crystal & space group & method & result \\
\hline
NbRuPdPt & No. 47 & DFT-r2SCAN & imaginary part of the dielectric constant due to interband transitions at 3 eV 28; imaginary part of the dielectric constant due to interband transitions at 5 eV 8.3 \\
Sc2Rh5SnGe2 & No. 127 & DFT-r2SCAN & imaginary part of the dielectric constant due to interband transitions at 0.5 eV 56; imaginary part of the dielectric constant due to interband transitions at 0.75 eV 33; imaginary part of the dielectric constant due to interband transitions at 1 eV 23; imaginary part of the dielectric constant due to interband transitions at 1.25 eV 21; imaginary part of the dielectric constant due to interband transitions at 1.5 eV 18; imaginary part of the dielectric constant due to interband transitions at 2 eV 19 \\